Simulation summary

We ran PET-MAD-S 1.6 (machine-learned potential) on copper cadmium arsenide (CuCdAs) [P6$_{3}$mc, no. 186] and found that its volume is 21.0 Å³/atom.
We ran PET-OMAD-S (machine-learned potential) on beryllium mercury telluride (Be$_{3}$HgTe$_{4}$) [P-43m, no. 215] (-1.5% biaxial strain in the (110) plane) and found that its volume is 24.5 Å³/atom.